Simulation summary

one H2 molecule on free-standing graphene with a divacancy whose 4 rim atoms are replaced by O by HSE06-D3(BJ) on r2SCAN+rVV10 geometries (remark: r2SCAN+rVV10 missed its lab check on the few such cases measured) → physisorption energy E_phys (negative if exothermic) -0.073 eV